Calculated properties

crystal, symmetry, functional, elongation of the equilibrium shape, flatness of the equilibrium shape, share of the equilibrium shape on its main form of face [%], mean surface energy of the equilibrium shape [J/m²], formation energy of a 5 nm particle [eV per atom], sphericity of the equilibrium shape
Mn2Ga5, P4/mbm, r2SCAN, 1.11, 1, 29, 1.048, -0.026, 0.95